{"compound": "LiBiS2", "space_group": "I41/amd", "method": "r2SCAN+rVV10", "magnetization M [μB per atom]": 0.0}
{"compound": "CsNi2Te2", "space_group": "I4/mmm", "method": "r2SCAN+rVV10", "remark": "the magnetic order is undecided", "magnetization M [μB per atom]": 0.3}
{"compound": "MgCuAl", "space_group": "Imma", "method": "r²SCAN", "magnetization M [μB per atom]": 0.0}
{"compound": "SrCd2O3", "space_group": "P-3m1", "method": "HSE06", "magnetization M [μB per atom]": 0.0}
{"compound": "chalcopyrite silver aluminum selenide", "method": "HSE06", "magnetization M [μB per atom]": 0.0}
{"compound": "Na3LuO2F2", "space_group": "R-3m", "method": "r²SCAN", "magnetization M [μB per atom]": 0.0}
{"compound": "NaMo3Te9", "space_group": "Cm", "method": "r2SCAN+rVV10", "magnetization M [μB per atom]": 0.0}
{"compound": "CdSbS2Cl", "space_group": "Pnma", "method": "HSE06", "magnetization M [μB per atom]": 0.0}
{"compound": "CsSb(CO3)F2", "space_group": "P1", "method": "PBE0", "magnetization M [μB per atom]": 0.0}
{"compound": "KClF2", "space_group": "R-3m", "method": "HSE06", "magnetization M [μB per atom]": 0.0}
{"compound": "LiGaO2", "space_group": "I41/amd", "method": "HSE06", "magnetization M [μB per atom]": 0.0}
{"compound": "KLiBe2F6", "space_group": "P3", "method": "r2SCAN+rVV10", "magnetization M [μB per atom]": 0.0}